Computed values

When an In atom (bonded to 5 O; to 6 O without the defect; 2.50 Å from the defect) at an O vacancy (charge +2; the missing O was bonded to 2 In and 1 Ga; nearest metals In at 2.4 Å, In at 2.5 Å, Ga at 2.9 Å, Ga at 3.0 Å and Zn at 3.1 Å) in InGaZnO₄ in a low-density amorphous state at 5.53 g/cm³ is calculated with HSE06 on r2SCAN geometries (remark: such values missed their lab check, which had only other elements; a learned potential made the glass), the C_Q (e²qQ/h) of ¹¹⁵In is 387 MHz.